{"compound": "Si0.47C0.53:H glass (34 at.% H, 1.958 g/cc)", "method": "r2SCAN+rVV10", "remark": "a learned potential made the glass; this method failed its lab check; its conductivities tend to be low", "thermal conductivity (Allen-Feldman, 100 K) [W/m-K]": 0.323, "thermal conductivity (Allen-Feldman, 150 K) [W/m-K]": 0.479, "thermal conductivity (Allen-Feldman, 200 K) [W/m-K]": 0.593, "thermal conductivity (Allen-Feldman, 250 K) [W/m-K]": 0.676, "thermal conductivity (Allen-Feldman, 400 K) [W/m-K]": 0.816, "thermal conductivity (Allen-Feldman, 500 K) [W/m-K]": 0.863}
{"compound": "Te-Ge glass (48 at.% Ge, balance Te)", "method": "r2SCAN+rVV10", "remark": "a learned potential made the glass; its conductivities tend to be high", "Cahill–Pohl κ_min at 300 K [W/m-K]": 0.31, "Cahill–Pohl κ_min(T → ∞) [W/m-K]": 0.32, "vL [km/s]": 2.64, "shear wave speed [km/s]": 1.48}
{"compound": "S-Sb-Ge glass (33 at.% Sb and 17 at.% Ge, balance S)", "method": "r2SCAN+rVV10", "remark": "a learned potential made the glass", "constant-volume specific heat (harmonic approximation, 500 K) [kJ/(kg K)]": 0.353, "constant-volume specific heat (harmonic approximation, 600 K) [kJ/(kg K)]": 0.356}
{"compound": "indium tin aluminum zinc oxide glass (In0.5Sn0.28Al0.16Zn0.06O1.61)", "method": "r2SCAN+rVV10", "remark": "a learned potential made the glass", "constant-volume specific heat (harmonic approximation, 500 K) [kJ/(kg K)]": 0.466, "constant-volume specific heat (harmonic approximation, 600 K) [kJ/(kg K)]": 0.482}
{"compound": "Te-Ge-Sb glass (25 at.% Ge and 15 at.% Sb, balance Te)", "method": "r2SCAN with HSE06's shift", "remark": "a learned potential made the glass; this method failed a lab check: Tauc gap, between like materials", "calculated optical band gap Eg from the Tauc plot [eV]": 0.567}
{"compound": "SiN1.333 glass", "system": "Ni_i, site-to-site average", "method": "HSE06", "remark": "this method missed its lab check in oxides; a learned potential made the glass", "ε_vert(+2→+1) − E_VBM [eV]": 1.82, "vertical transition level (+2 → +1), depth below the conduction band minimum [eV]": 2.39, "ε_vert(+1→+2) − E_VBM [eV]": 0.20, "vertical transition level (+1 → +2), depth below the conduction band minimum [eV]": 4.03, "ε_vert(0→+1) − E_VBM [eV]": 0.67, "vertical transition level (0 → +1), depth below the conduction band minimum [eV]": 3.54}
{"compound": "amorphous Si59P25Al16 oxide", "method": "r2SCAN with HSE06's shift", "remark": "a learned potential made the glass", "calculated optical band gap Eg from the Tauc plot [eV]": 7.449, "refractive index n at λ = 633 nm": 1.475}
{"compound": "hafnium silicon aluminum oxide glass (Hf0.41Si0.32Al0.27O1.865)", "method": "r2SCAN+rVV10", "remark": "a learned potential made the glass", "mass density [g/cm3]": 5.420, "elastic modulus [GPa]": 110.316, "average cation coordination number": 4.995, "mean bond length [Å]": 1.907, "formation energy [eV atom⁻¹]": -3.312}
{"compound": "HfSiO4 glass", "system": "V_O, site mean, εF = ε_VBM, chemical potential taken from the total energy of the O2 molecule", "method": "r2SCAN", "remark": "the same calculation in HSE06 failed its lab check; a learned potential made the glass", "ΔEf (charge state +2) [eV]": 0.23, "ΔEf (charge state +1) [eV]": 3.46, "ΔEf (charge state 0) [eV]": 5.60, "ΔEf (charge state -1) [eV]": 10.16, "ΔEf (charge state -2) [eV]": 14.73}
{"compound": "hafnium strontium oxide glass (Hf0.75Sr0.25O1.75)", "method": "r2SCAN+rVV10", "remark": "a learned potential made the glass", "constant-volume specific heat (harmonic approximation, 100 K) [kJ/(kg K)]": 0.133, "constant-volume specific heat (harmonic approximation, 150 K) [kJ/(kg K)]": 0.191, "constant-volume specific heat (harmonic approximation, 200 K) [kJ/(kg K)]": 0.235, "constant-volume specific heat (harmonic approximation, 250 K) [kJ/(kg K)]": 0.267, "constant-volume specific heat (harmonic approximation, 300 K) [kJ/(kg K)]": 0.291, "constant-volume specific heat (harmonic approximation, 400 K) [kJ/(kg K)]": 0.321}
{"compound": "a-Si0.66La0.34O1.447N0.255", "method": "r2SCAN+rVV10", "remark": "a learned potential made the glass", "mass density [g/cm3]": 4.11}
{"compound": "Si0.115C0.808N0.077:H glass (22 at.% H, 2.760 g/cc)", "method": "r2SCAN+rVV10", "remark": "a learned potential made the glass; the glass is under strong stress", "pressure (p) [GPa]": 17.3}